Computed values

amorphous Ga-Zn-O with Ga:Zn = 1:1, Zn atom (bonded to 4 O at 1.89 to 2.07 Å), defect-free quenched configuration #7 | LAK on r2SCAN geometries (remark: such values missed their lab check; a learned potential made the glass) | ⁶⁷Zn quadrupole coupling constant (C_Q) 24.0 MHz
gaseous InF3(py), name: trifluoro(pyridine)indium | binary-encounter-Bethe (BEB) theory on G0W0 levels//ωB97X-D3(BJ) (remark: not checked against measurements) | total electron-impact ionization cross section at 100 eV 19.5 Å² | total electron-impact ionization cross section at 200 eV 16.8 Å² | total electron-impact ionization cross section at 500 eV 10.6 Å² | total electron-impact ionization cross section at 1000 eV 6.65 Å²
Rh(c-CCH2CH2CHCHCH2CH2CH)* → Rh* + c-CCH2CH2CHCHCH2CH2CH* on Rh(100) | harmonic transition-state theory on RPBE//rev-vdW-DF2 | log10 of the forward rate coefficient in s⁻¹ at 200 °C -1.3 | log10 of the forward rate coefficient in s⁻¹ at 300 °C 1.3 | log10 of the forward rate coefficient in s⁻¹ at 400 °C 3.1 | 300 °C reverse rate constant per site at unit coverages, log10(k/s⁻¹) 4.9
cubic yttria, Zr_Y–F_O center, charge -2, on the Y site with 6 O at 2.25 to 2.33 Å, atom: F with 4 Y at 2.30 to 2.41 Å and 5 O at 2.57 to 2.71 Å, part of the defect | r2SCAN ΔSCF (remark: such values missed their lab check, which had only other elements; the ground state's spin is unsure) | F 1s core-level binding energy shift relative to substitutional F on the O site in charge state +1 -2.07 eV | initial-state F 1s binding-energy shift with respect to the F_O defect with charge +1 -1.90 eV | final-state relaxation contribution to the F 1s BE shift (reference: F on the O sublattice at charge +1) -0.17 eV
hexagonal La2O3 (space group P-3m1), N on O's site next to Sr on La's site, charge +3, spin 1/2, on the O site with 4 La at a mean 2.39 Å, about C1 symmetry, nucleus: La with 6 O at 2.34 to 2.64 Å and 1 N at 3.29 Å, 3.29 Å from the atom with the most spin | HSE06 (remark: the isotropic part lacks core polarization) | ¹³⁹La isotropic hyperfine coupling constant 7.07 MHz | b(¹³⁹La) (A∥ = a_iso + 2b) 1.83 MHz
SiH3CH3* → SiH2CH3* + H* step on Co/Si-terminated CoSi(100) carrying 1.3 preadsorbed N,N'-diisopropylacetamidinate (iPr-amd) ligands per nm², 1.56 nm² cell, iPr-amd: N,N'-diisopropylacetamidinate | RPBE//rev-vdW-DF2 (remark: the clean surface's cell may differ in width) | change in transition-state energy from the clean surface, with both energies relative to the gas 0.47 eV
bilayer of BiTeI (Te-Bi-I from the bottom) on BiTeI (I-Bi-Te from the bottom) in AcB AcB stacking, stacking notation starts at the bottom, capitals mark anions | LDA (remark: not checked against measurements) | valence band edge referenced to the upper vacuum level -5.422 eV | CBM energy referenced to the top-surface vacuum level -4.537 eV
interstitial N near the interface of amorphous Al2O3 on amorphous InGa3Zn2O8, 0.7 Å into the amorphous InGa3Zn2O8 from interface 2, bonded to 1 In + 2 O at charge +3, bonded to 1 Ga + 1 O + 2 Zn at charge -1 | HISS (remark: one site in one model; includes a wider rearrangement of the stack; not converged with the cell's size; the same calculation in HSE06 missed its lab check) | E_t − E_v (+3/+2), a-InGa3Zn2O8 2.20 eV
a-InGaZnO (In:Ga:Zn = 1:2:1), O atom (bonded to 3 Ga; 3.81 Å from the defect) at interstitial H (charge +1; as a hydroxyl; nearest metals Ga at 2.4 Å, Ga at 2.4 Å, Zn at 2.6 Å, Zn at 2.7 Å and In at 2.8 Å) | r²SCAN (remark: such values missed their lab check; a learned potential made the glass) | C_Q(¹⁷O) 6.07 MHz | EFG tensor asymmetry 0.04
gas-phase ion-pair formation e⁻ + BF3(PMe3) → BF3⁻ + PMe3⁺ + e⁻ | CCSD(T)//ωB97X-D3(BJ) (remark: not checked against measurements) | thermochemical reaction threshold ΔE(0 K) 9.11 eV
a-InGaZnO (In:Ga:Zn = 1:4:1), O atom (bonded to 1 In and 2 Ga; 3.67 Å from the defect) at interstitial H (charge -1; as H on metal; nearest metals Ga at 1.8 Å, In at 1.9 Å, Ga at 2.8 Å, Ga at 3.0 Å and Zn at 3.2 Å) | r²SCAN (remark: not checked against measurements; a learned potential made the glass; usually not the lowest form at this charge; without the cell's charged background, about 0.2 eV higher per unit of positive charge; with the core hole its sign may differ) | initial-state ΔBE(O 1s) vs. the O mean in the defect-free film -0.14 eV | O 1s binding energy shift without final-state effects, relative to the same atom in the absence of the defect -0.34 eV
IGZO (space group P2/m), V_In–Ga_Zn center, ordered-cation cell, In site, coordination number 6 (O), d_avg = 2.19 Å, M = 1 μB (q = -1), M = 0 μB (q = -2) | r²SCAN (remark: such energies were too low in their lab check) | vertical optical emission energy, conduction band to defect, charge -1 before capture 0.78 eV | vertical hole photoionization energy of the defect in charge state -1 1.01 eV
a-InGaZnO (In:Ga:Zn = 2:2:1), mean spectrum of 8 random O atoms, pristine structure from quench run 7, 1 eV line broadening, absolute energy scale set by the measured peak of ZnO | r2SCAN with half a core hole (remark: not checked against measurements; a learned potential made the glass) | cross section at the 1st of 2 maxima in the O K-edge NEXAFS spectrum 1.03 Mb | maximum cross-section σ_max of O K-edge absorption peak 2 of 2 0.97 Mb
vanadium trialuminide (space group I4/mmm), mode I cleavage on (101), D0₂₂ structure, separated between atomic planes 0.85 Å apart, Al outermost on both halves | r²SCAN (remark: r2SCAN probably overstates the clean faces' magnetism) | largest magnetic moment on any atom after rigid separation by 0.6 Å 0.36 Bohr magnetons | largest magnetic moment on any atom after rigid separation by 0.8 Å 0.72 Bohr magnetons | largest magnetic moment on any atom after rigid separation by 1.05 Å 1.05 Bohr magnetons | largest magnetic moment on any atom after rigid separation by 1.4 Å 1.66 Bohr magnetons | largest magnetic moment on any atom after rigid separation by 1.9 Å 1.78 Bohr magnetons | largest magnetic moment on any atom after rigid separation by 2.6 Å 1.85 Bohr magnetons
solid Mg(C14H29OSi2)2 (C14H29OSi2 has SMILES C[Si](C)(C)[CH-]C=C(CC1CCCO1)[Si](C)(C)C), molecular crystal, space group Pccn, 4 formula units per primitive cell | rev-vdW-DF2 | ρ 1.074 g/cm³ | lattice constant along the shortest cell axis 11.920 Å | middle lattice constant 15.096 Å | largest of the lattice parameters a, b and c 19.366 Å
monoclinic hafnia, V_O–Nb_Hf center, charge +2, spin 1/2, on the O site with 3 Hf at a mean 2.08 Å, about C1 symmetry, nucleus: Hf with 6 O at 2.02 to 2.21 Å, 3.47 Å from the atom with the most spin | HSE06 (remark: hardly checked against measurements for such a metal; the isotropic part lacks core polarization) | ¹⁷⁷Hf Fermi contact hyperfine interaction 11.9 MHz | ¹⁷⁷Hf dipolar HFC A_dip (A∥ = A_iso + 2A_dip) 5.24 MHz